Calculated properties

Q: What does GW (G0W0@HSE06) give for TaO$_{2}$H (R3m, No. 160)?
A: The calculated band gap E$_{g}$ is 4.8 eV.